Simulation summary

## Cu$_{2}$Sn$_{3}$, thin (0001)-oriented layer, thickness ~8 Å, Ag replacing the outermost Cu atoms
hybrid DFT (HSE06) results
calculated band gap E$_{g}$: 0.00 eV

## CdO$_{6}$Zn$_{5}$ (space group Cm, No. 8), neutral point defect V$_{\mathrm{Zn}}$ (site 2 of 5), calculated in a cell of 24 atoms
TASK results
net μ$_{spin}$ per cell: 1.994 μ_B
largest local magnetic moment (spin contribution): 0.351 μ_B

## B$_{3}$Ru$_{2}$ (space group P6$_{3}$/mmc, No. 194), point defect Al$_{\mathrm{B}}$ (6-fold site), 1 out of 24
SCAN+rVV10 results
remark: doubtful: it includes the strain energy of another functional's geometry
substitution energy: 1.40 eV

## B$_{6}$Ce$_{5}$Fe$_{2}$ (space group R$\bar{3}$m, No. 166)
r²SCAN+rVV10 results
remark: doubtful: this method may have relaxed the cell to another structure than the given one
N(E) within ~0.4 eV of E$_{F}$: 0.959 states/eV per atom